DFT results

When iron mononitride (F-43m) is calculated with r2SCAN, the ρ_calc is 5.30 g/cm3, the formation energy with respect to competing phases is -106 meV per atom and the cohesive energy E_c is 4.88 eV per atom.
We ran r2SCAN on Sn2MnO6 (P42/mnm) and found that its elastic shear modulus is 107 GPa and its tensile modulus is 276 GPa.
When V2MnAg2SrO8 (C2/c) is calculated with HSE06, the ΔH_f is -2.1 eV per atom.
We ran diffusion Monte Carlo on cohesion (with LDA's fixed nodes, against r2SCAN) on Cs2BeO2 (P21/c) and found that its DMC correction to the cohesive energy is -0.08 eV per atom.
When Al2Sc4O9 (P21/c) is calculated with r2SCAN, the ρ_calc is 3.63 g/cm3, the formation energy with respect to competing phases is 86 meV per atom and the cohesive energy E_c is 6.85 eV per atom.
We ran r2SCAN on Pb8Te (R-3m) and found that its bulk modulus K is 40 GPa.
When double perovskite CdSr2TeO6 is calculated with HSEsol, the mean atomic volume is 13 Å³ per atom.
We ran HSE06 on ZnAlCrO4 (Imma) and found that its calculated band gap is 5.0 eV.